Formula & Space group & Case & Functional & Remark & Defect formation enthalpy ΔH$_{f}$ [eV] \\
\hline
rock-salt TaC & - & neutral v$_\text{C}$ defect, 32-atom supercell, C-rich conditions & DFT (PBEsol) & - & 0.7 \\
Sn$_{2}$GeSiO$_{8}$ & C2/m & neutral Ge$_\text{Sn}$ defect, 36-atom cell, chemical potentials of the pure elements & r2SCAN meta-GGA & doubtful: it includes the strain energy of another functional's geometry & -0.2 \\